DFT results

SnGe₂Se₃ [P3m1, No. 156], carriers: electrons, per-atom: 0.05
functional: r2SCAN
superconducting temperature with 0.05 electrons per atom in r2SCAN: 3.5 K
superconducting temperature by anisotropic theory with 0.05 electrons per atom in r2SCAN: 3.7 K
electron-phonon coupling λ with 0.05 electrons per atom in r2SCAN: 0.80
logarithmic mean energy of the phonons that couple with 0.05 electrons per atom in r2SCAN: 6.6 meV

WHgSe₂ [P6̄m2, No. 187], carriers: electrons, per-atom: 0.05
functional: r2SCAN
superconducting temperature with 0.05 electrons per atom in r2SCAN: 2.0 K
superconducting temperature by anisotropic theory with 0.05 electrons per atom in r2SCAN: 2.7 K
electron-phonon coupling λ with 0.05 electrons per atom in r2SCAN: 0.56
logarithmic mean energy of the phonons that couple with 0.05 electrons per atom in r2SCAN: 10.5 meV

2H-tin disulfide [P3̄m1, No. 164], carriers: electrons, per-atom: 0.05
functional: r2SCAN
superconducting temperature with 0.05 electrons per atom in r2SCAN: 5.7 K
superconducting temperature by anisotropic theory with 0.05 electrons per atom in r2SCAN: 5.7 K
electron-phonon coupling λ with 0.05 electrons per atom in r2SCAN: 0.62
logarithmic mean energy of the phonons that couple with 0.05 electrons per atom in r2SCAN: 20.9 meV

TaCaBaN₃ [Cc, No. 9], carriers: electrons, per-atom: 0.05
functional: r2SCAN
superconducting temperature with 0.05 electrons per atom in r2SCAN: 10.3 K
superconducting temperature by anisotropic theory with 0.05 electrons per atom in r2SCAN: 10.9 K
logarithmic mean energy of the phonons that couple with 0.05 electrons per atom in r2SCAN: 17.3 meV

Ca₃Sb₂ (calcium antimonide) [P3̄m1, No. 164], carriers: electrons, per-atom: 0.05
functional: r2SCAN
superconducting temperature with 0.05 electrons per atom in r2SCAN: 0.0 K
superconducting temperature by anisotropic theory with 0.05 electrons per atom in r2SCAN: 0.0 K
electron-phonon coupling λ with 0.05 electrons per atom in r2SCAN: 0.30
logarithmic mean energy of the phonons that couple with 0.05 electrons per atom in r2SCAN: 11.1 meV

orthorhombic germanium monosulfide, carriers: electrons, per-atom: 0.05
functional: r2SCAN
superconducting temperature with 0.05 electrons per atom in r2SCAN: 5.6 K
superconducting temperature by anisotropic theory with 0.05 electrons per atom in r2SCAN: 5.7 K
electron-phonon coupling λ with 0.05 electrons per atom in r2SCAN: 0.74
logarithmic mean energy of the phonons that couple with 0.05 electrons per atom in r2SCAN: 12.8 meV

Mg2Sb2Te5 [P-3m1], carriers: electrons, per-atom: 0.05
functional: r2SCAN
superconducting temperature with 0.05 electrons per atom in r2SCAN: 3.8 K
superconducting temperature by anisotropic theory with 0.05 electrons per atom in r2SCAN: 4.1 K
electron-phonon coupling λ with 0.05 electrons per atom in r2SCAN: 0.76
logarithmic mean energy of the phonons that couple with 0.05 electrons per atom in r2SCAN: 8.1 meV